PdMg3 (Pm-3m), (111) surface, 9.6 Å film | PBEsol | average nearest-neighbour interatomic distance 2.811 Å | geometric slab thickness excluding atomic radii 7.341 Å | shortest interatomic distance 2.720 Å
Si2CGe(11-20) surface (R3m, No. 160), film thickness 6.9 Å | PBE | average nearest-neighbour interatomic distance 2.015 Å | geometric slab thickness excluding atomic radii 6.813 Å | shortest interatomic distance 1.846 Å
fcc titanium(001) surface, film thickness 8.1 Å | PBEsol | average nearest-neighbour interatomic distance 2.732 Å | geometric slab thickness excluding atomic radii 6.081 Å | shortest interatomic distance 2.732 Å
TlGaSeTe (R3m), sheet, 1 layer | PBE+D3(BJ) | average nearest-neighbour interatomic distance 2.661 Å | thickness between the outermost atoms 5.320 Å | unit cell dimension a 4.069 Å
Li2ZnSi3(11-20) surface (P3m1, No. 156), film thickness 4.1 Å | PBE | average nearest-neighbour interatomic distance 2.436 Å | geometric slab thickness excluding atomic radii 2.736 Å | shortest interatomic distance 2.329 Å
red copper oxide(111) surface (Pn-3m, No. 224), film thickness 4.9 Å | PBEsol | average nearest-neighbour interatomic distance 1.819 Å | geometric slab thickness excluding atomic radii 3.897 Å | shortest interatomic distance 1.798 Å
TiSSe (P3m1), sheet, 2 layers | PBE+D3(BJ) | average nearest-neighbour interatomic distance 2.452 Å | thickness between the outermost atoms 8.785 Å | average spacing between adjacent layers 5.787 Å
MgCdZnO3(11-20) surface (P3m1, No. 156), film thickness 9.3 Å | PBEsol | average nearest-neighbour interatomic distance 2.039 Å | geometric slab thickness excluding atomic radii 8.117 Å | shortest interatomic distance 1.891 Å
ordered Ga0.5Al0.5Sb(11-20) surface (R3m, No. 160), film thickness 8.8 Å | PBE | average nearest-neighbour interatomic distance 2.682 Å | geometric slab thickness excluding atomic radii 7.221 Å | shortest interatomic distance 2.668 Å
MnP-type WP (Pnma), (100) surface, 11.4 Å film | PBEsol | average nearest-neighbour interatomic distance 2.442 Å | geometric slab thickness excluding atomic radii 10.25 Å | shortest interatomic distance 2.409 Å
TiMo(110) surface (C2/m, No. 12), film thickness 6.9 Å | LDA | average nearest-neighbour interatomic distance 2.511 Å | geometric slab thickness excluding atomic radii 5.512 Å | shortest interatomic distance 2.461 Å
AuCuSn2(10-10) surface (P-3m1, No. 164), film thickness 3.7 Å | PBEsol | average nearest-neighbour interatomic distance 2.615 Å | geometric slab thickness excluding atomic radii 1.887 Å | shortest interatomic distance 2.614 Å
Fe2Co3Al(110) surface (P4/mmm, No. 123), film thickness 4.0 Å | PBE | average nearest-neighbour interatomic distance 2.369 Å | geometric slab thickness excluding atomic radii 2.410 Å | shortest interatomic distance 2.338 Å
Be2Cd2HgTe5(11-20) surface (R3m, No. 160), film thickness 6.4 Å | LDA | average nearest-neighbour interatomic distance 2.555 Å | geometric slab thickness excluding atomic radii 5.088 Å | shortest interatomic distance 2.344 Å
ordered In0.5Ga0.5S (P63mc, No. 186), 2D sheet, 3L | PBE+D3(BJ) | average nearest-neighbour interatomic distance 2.442 Å | thickness between the outermost atoms 20.81 Å | average spacing between adjacent layers 7.933 Å
NbMo2S6 (Cm, No. 8), 2D sheet, 1L | PBE+D3(BJ) | average nearest-neighbour interatomic distance 2.414 Å | thickness between the outermost atoms 3.110 Å | unit cell dimension a 5.576 Å
Ta3Ga2(100) surface (P4/mbm, No. 127), film thickness 10.3 Å | PBEsol | average nearest-neighbour interatomic distance 2.597 Å | geometric slab thickness excluding atomic radii 9.114 Å | shortest interatomic distance 2.489 Å
zinc-blende aluminum monophosphide(110) surface, film thickness 3.9 Å | PBEsol | average nearest-neighbour interatomic distance 2.295 Å | geometric slab thickness excluding atomic radii 2.309 Å | shortest interatomic distance 2.295 Å
galena (lead monosulfide) (Fm-3m, No. 225), (001) surface, film thickness 8.8 Å | PBEsol | average nearest-neighbour interatomic distance 2.850 Å | geometric slab thickness excluding atomic radii 5.726 Å | shortest interatomic distance 2.838 Å
2H-tungsten(IV) sulfide, 2D sheet, 5L | rev-vdW-DF2 | average nearest-neighbour interatomic distance 2.416 Å | thickness between the outermost atoms 28.01 Å | average spacing between adjacent layers 6.215 Å
1H-CaAlSi(11-20) surface (P-6m2, No. 187), film thickness 12.6 Å | PBE | average nearest-neighbour interatomic distance 2.698 Å | geometric slab thickness excluding atomic radii 11.05 Å | shortest interatomic distance 2.412 Å
HfNbW2C3 (R3m), (11-20) surface, 7.9 Å film | PBE | average nearest-neighbour interatomic distance 2.091 Å | geometric slab thickness excluding atomic radii 6.420 Å | shortest interatomic distance 2.006 Å
CaCu2ZrSn2 (R3m), (11-20) surface, 6.7 Å film | PBE | average nearest-neighbour interatomic distance 2.692 Å | geometric slab thickness excluding atomic radii 4.936 Å | shortest interatomic distance 2.615 Å
CoNi(001) surface (Pmmn, No. 59), film thickness 4.3 Å | PBEsol | average nearest-neighbour interatomic distance 2.296 Å | geometric slab thickness excluding atomic radii 3.240 Å | shortest interatomic distance 2.296 Å